compound	symmetry	case	method	remark	result
ScInPo<sub>2</sub>	P-3m1	-	PBEsol	without LO-TO splitting	highest zone-center phonon 225 cm-1
Ga2P2Se3Te3	P2/m	-	r2SCAN	-	density of states within about 0.2 eV of the Fermi level 0.261 states/eV per atom
PtAuAg<sub>2</sub>	R-3m	-	PET-MAD-S 1.6 (machine-learned potential)	-	formation energy -0.04 eV/atom
TiMo<sub>5</sub>Al<sub>2</sub>	P-4m2	-	r2SCAN	-	formation energy -0.29 eV/atom
ScGaNb2O8	P-1	+1.5% biaxial strain in the (010) plane	PBEsol	-	volume 11.2 Å³/atom
WSnPtS<sub>6</sub>	P3m1	-	rev-vdW-DF2	-	volume 19.9 Å³/atom
Ru<sub>7</sub>Ga<sub>3</sub>	C2/m	-	PET-OMAD-S (machine-learned potential)	-	volume 13.5 Å³/atom
ScGaSi<sub>2</sub>	P-3m1	-	SevenNet-l3i5 (machine-learned potential)	-	shear modulus (Hill average) 11.44 GPa; Young's modulus (Hill average) 32.82 GPa; elastic constant C11 99.95 GPa; elastic constant C12 86.17 GPa; elastic constant C13 70.33 GPa; elastic constant C33 95.15 GPa
C<sub>10</sub>H<sub>2</sub>F<sub>4</sub>O<sub>2</sub>S	P-1	-	r2SCAN+rVV10	doubtful: it includes the strain energy of another functional's geometry	formation energy -0.47 eV/atom
SnPbGe<sub>3</sub>Si	Cc	-	SevenNet-0 (machine-learned potential)	-	volume 28.3 Å³/atom
ordered Mg<sub>0.25</sub>Hg<sub>0.75</sub>S<sub>0.625</sub>Se<sub>0.375</sub>	P3m1	-	HSE06	-	calculated smallest direct gap 0.413 eV
BeMg<sub>3</sub>TeS<sub>3</sub>	Amm2	-	PBEsol	-	longitudinal speed of sound in a polycrystal 5.473 km/s; transverse speed of sound in a polycrystal 2.676 km/s; elastic Debye temperature 316.8 K
LiGa6Al	P4/mmm	at 10 GPa	M06-SX	-	density of states within about 0.2 eV of the Fermi level 0.254 states/eV per atom
LaAgAuGa<sub>2</sub>	P4/nmm	-	HSE06	-	volume 21.2 Å³/atom
SiNH<sub>6</sub>F	R3m	under 1 GPa	B3PW91	-	calculated smallest direct gap 7.033 eV; median energy of the optical transitions 12.54 eV
AgCa<sub>2</sub>GaTe<sub>4</sub>	I-42m	-	HSE06	-	calculated band gap 2.09 eV